Computed values

Al5Sb3Te3 [Pmm2] by r²SCAN => lattice thermal conductivity along the most conductive direction at 300 K (BTE, r2SCAN) 13.72 W/(m K)
SnBe2SiP4 [I-4] by r²SCAN => lattice thermal conductivity along the most conductive direction at 300 K (BTE, r2SCAN) 46.24 W/(m K), κ_L(isotopically pure)/κ_L(natural) − 1 (r2SCAN, 300 K) 10.11 %
TaSbO4 [P-1] by r²SCAN => lattice thermal conductivity along the most conductive direction at 300 K (BTE, r2SCAN) 2.27 W/(m K)
CaMg5O6 [C2/m] by r²SCAN => lattice thermal conductivity along the most conductive direction at 300 K (BTE, r2SCAN) 15.71 W/(m K)
Zn2SrO3 [Pmn2_1], temperature: 300 by r²SCAN => lattice thermal conductivity along the most conductive direction at 300 K (BTE, r2SCAN) 7.94 W/(m K), average lattice thermal conductivity κ_L at 300 K without isotope scattering (Boltzmann transport equation, r2SCAN) 6.46 W/(m K), r2SCAN BTE 4ph share of heat-carrying phonon scattering at T = 300 K 9.3 %, phonon mean-free-path at a normalised accumulated thermal conductivity of 0.5 at 300 K (Peierls–Boltzmann equation, r²SCAN) 30.8 nm, r2SCAN-BTE κ_l ∥ a at 300 K 7.94 W/(m K), component of the lattice thermal conductivity tensor along b at 300 K (DFT-r2SCAN, BTE) 5.49 W/(m K)
CaCdSeS [P3m1] by r²SCAN => lattice thermal conductivity along the most conductive direction at 300 K (BTE, r2SCAN) 4.30 W/(m K)
AlIn2N3 [Cm], temperature: 300 by r²SCAN => lattice thermal conductivity along the most conductive direction at 300 K (BTE, r2SCAN) 61.88 W/(m K), average lattice thermal conductivity κ_L at 300 K without isotope scattering (Boltzmann transport equation, r2SCAN) 49.98 W/(m K), r2SCAN BTE 4ph share of heat-carrying phonon scattering at T = 300 K 5.0 %, phonon mean-free-path at a normalised accumulated thermal conductivity of 0.5 at 300 K (Peierls–Boltzmann equation, r²SCAN) 288.7 nm, r2SCAN-BTE κ_l ∥ a at 300 K 44.30 W/(m K), component of the lattice thermal conductivity tensor along b at 300 K (DFT-r2SCAN, BTE) 61.88 W/(m K)
GeTe2 (germanium ditelluride) [I-42d] by r²SCAN => lattice thermal conductivity along the most conductive direction at 300 K (BTE, r2SCAN) 1.90 W/(m K)